Simulation summary

formula, space group, system, functional, remark, result
orthorhombic calcium ferrate(IV), -, -, HSE06, -, total magnetic moment per atom 0.80 μB per atom
CrCoGe, P63/mmc, "Ga substituting for Ge, 1 in 12", PBEsol, -, density of states N(E) averaged over approximately EF ± 0.4 eV 1.080 states/eV per atom; spin polarization around the Fermi energy 28.89 %; net magnetic moment of the simulation cell (spin only) 26.49 μ_B; largest local spin magnetic moment μ_spin 1.645 μ_B
TlAuSe, "C2/m, no. 12", "Cl_Se defect, 1 in 12", MVS, "doubtful: the average over energy may be far from the value at the Fermi level itself, and can even change the other way", density of states N(E) averaged over approximately EF ± 0.4 eV 0.105 states/eV per atom
Mo2SSeTe2, "P1, no. 1", "I_Se defect, 1 in 6", LDA, doubtful: it includes the strain energy of another functional's geometry, ΔE_sub 1.44 eV
VPd5As, "P4/mmm, no. 123", "Ag_Pd defect (11-fold site), 1 in 20", PBEsol, -, density of states N(E) averaged over approximately EF ± 0.4 eV 0.799 states/eV per atom; spin polarization around the Fermi energy 60.29 %; net magnetic moment of the simulation cell (spin only) 7.492 μ_B; largest local spin magnetic moment μ_spin 1.687 μ_B
Sc3Au2Cu, "P4/mmm, no. 123", -, LDA, -, density of states N(E) averaged over approximately EF ± 0.2 eV 0.775 states/eV per atom
(110) LaSc2Ni surface, "P4/mmm, no. 123", 9.2 Å film, HSE06, doubtful: it includes the strain energy of another functional's geometry, surface energy 0.90 J/m2
ZrNb4Mn5, "P4/mmm, no. 123", -, MACE-MPA-0 (machine-learned potential), -, atomic volume 14.8 Å³ per atom